Simulation summary

[r2SCAN] ZrMnRh2 (Fm-3m): calculated bandgap energy = 0.00 eV
[HSE06] Ce3CdAlS7 (No. 173): calculated bandgap energy = 3.23 eV